Simulation summary

## Pm-3m Ca3BiN(100) on P21 HfZrO4(001) [ferroelectric hafnia (100)]
r²SCAN+rVV10 results
ideal work of separation: 1.83 J/m²
smallest cross-interface atomic separation: 1.95 Å
interfacial dipole: -1.14 eV